DFT results

Compound & Space group & Case & Functional & Computed minimum direct band gap [eV] \\
\hline
SrCa₂Te₃ & P3̄m1, No. 164 & (101̄0) slab, t_film = 11.8 Å & HSE12s+SOC & 1.068 \\
Na₂CrO₄ & I4̄2m, No. 121 & (100) slab, t_film = 8.3 Å & optPBE-vdW & 2.724 \\
CsIF & I4/mmm, No. 139 & - & HISS & 3.446 \\
Ca2RuH6 & Fm-3m & (111) surface, 8.2 Å film & DFT-r2SCAN & 2.909 \\